First-principles data

Crystal & Space group & Case & Method & Remark & EA [eV] \\
\hline
rhombohedral Sn$_{2}$Ge$_{3}$SeTe$_{4}$ (11$\bar{2}$0) & R3m & 8.7 Å thick film & DFT-PBEsol & - & 4.08 \\
CuAsSe & Pnma & (100) surface, 11.6 Å film & r2SCAN+SOC & - & 4.39 \\
In2TeMoO8 & Cmmm & (010) surface, 6.9 Å film & DFT-HSE06 & - & 4.35 \\
In2Sb4Se4Te5 & Cm & sheet, 2 layers & HSEsol & - & 4.88 \\
trigonal SrVZnF$_{6}$ (11$\bar{2}$0) & P312 & 5.4 Å thick film & DFT-HSE06 & - & 2.20 \\
monoclinic ScSbO$_{4}$ (001) & P2$_{1}$/c & 13.2 Å thick film & DFT-PBEsol & - & 4.82 \\
ThNiSi & I41md & (110) surface, 4.3 Å film & DFT-PBEsol & - & 3.33 \\
CaLa2ZrO6 & R-3 & (11-20) surface, 11.9 Å film & DFT-PBEsol & - & 1.85 \\
trigonal PbSn$_{2}$Se$_{2}$Te (11$\bar{2}$0) & P3m1 & 4.3 Å thick film & DFT-r2SCAN & - & 3.47 \\
monoclinic MoO$_{2}$Cl$_{2}$ & Cc & two-dimensional crystal, 2 layers thick & TASK & - & 5.82 \\
monoclinic Hf$_{2}$Pt$_{2}$S$_{3}$Se$_{5}$ & Cm & two-dimensional crystal, 2 layers thick & rVV10 & doubtful & 5.14 \\
tetragonal Al$_{2}$BAs$_{3}$ (100) & I$\bar{4}$m2 & 3.8 Å thick film & N12-SX & - & 3.48 \\